Simulation summary

Task: estimate the PBEsol result for strontium zirconium lead oxide (Sr2ZrPbO6) in #25.
Answer: ΔEf -2.54 eV/atom

Task: estimate the PBE+U result for LiMg3Gd4Cd4 intermetallic in #38.
Answer: ΔEf -0.21 eV/atom

Q: What does PET-OMat-S (machine-learned potential) give for Sc2CoSiAs4 in #187?
A: The ΔEf is -0.12 eV/atom.

Task: estimate the SevenNet-0 (machine-learned potential) result for thallium indium nitride (TlIn3N4) in #156.
Answer: ΔEf 0.27 eV/atom

Q: What does SevenNet-0 (machine-learned potential) give for strontium cadmium phosphide (SrCd2P2) in #164?
A: The ΔEf is -0.61 eV/atom.

Q: What does r2SCAN give for titanium platinum nickel germanide (Ti4Pt3NiGe4) in #160?
A: The ΔEf is -0.91 eV/atom.

Task: estimate the PBEsol result for GeSb2Se4 in #119.
Answer: ΔEf -0.16 eV/atom

Task: estimate the PBE+D3 result for silver copper antimonide (Ag2CuSb) in #31.
Answer: ΔEf 0.04 eV/atom

In experiments on GeS (Pnma), the formation enthalpy is -69 kJ/mol, or -0.358 eV/atom (298 K).
Task: estimate the optB88-vdW result for orthorhombic GeS in Pnma (remark: doubtful: it includes the strain energy of another functional's geometry).
Answer: ΔEf -0.43 eV/atom

Q: What does PET-OMat-S (machine-learned potential) give for IrP4 in Immm (remark: doubtful: it includes the strain energy of another functional's geometry)?
A: The ΔEf is 0.12 eV/atom.

Task: estimate the PBEsol result for VFe2 intermetallic in #164.
Answer: ΔEf 0.08 eV/atom

Task: estimate the PBE result for zirconium titanium chromium nitride (ZrTi2Cr2N5) in #160.
Answer: ΔEf -1.19 eV/atom